* orthorhombic Ga6 O1 S2 Se6 [Imm2, #44], on the lattice of Al6S2OSe6: DFT-PBEsol calculated direct band gap 1.568 eV
* tetragonal ordered Sr2.5Ca0.5Cd2 [P4/mmm, #123], +1% biaxial strain in the (001) plane: DFT-PBEsol density of states within about 0.2 eV of the Fermi energy 0.811 states/eV per atom, energy difference ΔE with respect to the unstrained lattice 0.812 meV per atom, mean in-plane normal stress in the tension-positive convention 0.444 GPa
* orthorhombic P3 S1 Sc4 [Cmmm, #65], -1.6% biaxial strain in the (100) plane: DFT-HSE06 calculated Eg 0.0 eV
* tetragonal Mo7 Ta1 [P4/mmm, #123], -2.4% uniaxial strain along [110]: DFT-r2SCAN V/N 16 Å³ per atom
* C34H24O2 [C2/c]: RS-DDH+SOC calculated Eg 2.2 eV
* orthorhombic GeH3Cl (chlorogermane) [Cmc2_1, #36]: r2SCAN+rVV10 calculated direct band gap 5.357 eV
* ZrWSe2Te2 [P-3m1]: r2SCAN+rVV10 V/N 25 Å³ per atom
* YCu2P2Te2O4 [I4/mmm]: r2SCAN+D3(BJ) mass density 5.817 g/cc, average distance from each atom to its closest neighbor 2.204 angstrom, lattice parameter along the a axis 3.623 angstrom, c lattice constant 25.98 angstrom, average of the 4 shortest interatomic distances from the P site 1.939 angstrom
* trigonal Cl6 Cu1 Ni1 Rb2 [P-3m1, #164]: revTPSS (remark: doubtful: it includes the strain energy of another functional's geometry) E_form -1.2 eV/atom
* tetragonal Al1 As3 Ni12 [P4/mmm, #123]: MS-PBEl density of states within about 0.4 eV of the Fermi energy 0.795 states/eV per atom
* Mg4TaAg5 [P4/mmm]: DFT (LDA) density of states within about 0.2 eV of the Fermi energy 0.399 states/eV per atom
* Pd5Bi [Cmme]: MACE-MPA-0 (machine-learned potential) V/N 17 Å³ per atom
* tetragonal Pd4 Sc3 Ti1 [I4/mmm, #139], -1% biaxial strain in the (001) plane: DFT-r2SCAN V/N 17 Å³ per atom
* monoclinic As4 Hf1 Ni3 Pd1 Zr2 [Pm, #6]: SevenNet-l3i5 (machine-learned potential) (remark: without LO-TO splitting) ω_max(Γ) 251 cm^-1
* triclinic Ag3 Au1 Cd2 O8 [P-1, #2]: evGW0@r2SCAN calculated Eg 2.2 eV
* orthorhombic Ge2 Ta3 Zr1 [Fmm2, #42]: DFT-PBEsol E_form -0.4 eV/atom
* rhombohedral Mg1 Mo1 N2 [R-3m, #166]: PBEsol+DMFT maximum PM-phase persistent d-shell moment 0.150 Bohr magnetons, maximum equal-time d-shell moment 1.707 Bohr magnetons, quasiparticle mass renormalization 1.145
* trigonal Bi2 Hf3 P2 Zr1 [P3m1, #156]: AM05 V/N 21 Å³ per atom
* hexagonal GdScO3 (gadolinium scandate) [P6_3/mmc, #194]: PBEsol+SOC conduction-band effective mass 1.00 m0
* Ba3Al2In4 [C2/m]: HISS V/N 32 Å³ per atom
* tetragonal Ag1 Fe2 Ru9 [P4/mmm, #123]: PET-OMat-S (machine-learned potential) isotropic shear modulus μ (Hill approximation) 135.6 GPa, isotropic Young's modulus in the Voigt–Reuss–Hill (VRH) scheme 341.1 GPa, elastic stiffness constant C11 364.0 GPa, elastic stiffness constant C12 173.7 GPa, elastic stiffness constant C13 168.8 GPa, elastic stiffness constant C33 362.9 GPa
* tetragonal Ag1 F1 Pb1 Te1 [P4/nmm, #129]: DFT-PBEsol elastic stiffness constant C33 65.28 GPa, elastic stiffness constant C44 26.48 GPa, Poisson's ratio (Hill) 0.336, isotropic aggregate VP 3.176 km s⁻¹, polycrystalline transverse sound velocity 1.577 km s⁻¹, Debye temperature from elastic constants 188.8 K
* WSn3S6Se2 [Pm]: rev-vdW-DF2 lattice parameter along the a axis 6.565 angstrom, length of lattice vector b 3.628 angstrom, c lattice constant 11.67 angstrom, mass density 5.319 g/cc, average distance from each atom to its closest neighbor 2.523 angstrom, ∠(a, c) of the conventional cell 90.79 °
* monoclinic Ba4 Cr5 Mg1 O15 [P2/m, #10]: PBE+U E_form -2.4 eV/atom